Calculated properties

At the transition-state theory on PBEsol with r²SCAN+rVV10's prefactor level, a single Rh adatom at a close-packed step on vicinal Al(100) (remark: the same calculation in r2SCAN+rVV10 missed its lab check on barriers; the adatom is metastable, as it's lower once it enters or rearranges the surface; the prefactor is assumed, and may be tenfold off) shows a rate per path of hopping along the step's foot (25 °C) of 0.77 s⁻¹, a rate per path of hopping along the step's foot (100 °C) of 250 s⁻¹, a rate per path of hopping along the step's foot (250 °C) of 180000 s⁻¹ and a rate per path of hopping along the step's foot (400 °C) of 6.7e+06 s⁻¹.